First-principles data

crystal & symmetry & system & functional & remark & volume [Å³/atom] \\
\hline
RbCuF6 & R-3 & - & PBEsol & doubtful: two programs disagree under PBEsol & 15 \\
Co$_{4}$Ni$_{5}$Pt & Amm2, No. 38 & - & EAM (force field) & - & 11 \\
ScZr2Au3Al3 & Amm2 & +1% biaxial strain in the (001) plane & HSE06 & - & 19 \\
NaBiS$_{2}$ & R$\bar{3}$m, No. 166 & R$\bar{3}$m before relaxation & PET-OMAD-S (machine-learned potential) & - & 23 \\
TaMoSi$_{3}$C$_{5}$ & P3m1, No. 156 & - & PET-MAD-S 1.6 (machine-learned potential) & - & 12 \\
Ni9AuSn2 & P4/mmm & - & PBEsol & - & 12 \\
WNb$_{10}$ & C2/m, No. 12 & - & HSE06 & - & 18 \\
HfO & P$\bar{6}$2m, No. 189 & - & SevenNet-l3i5 (machine-learned potential) & - & 12 \\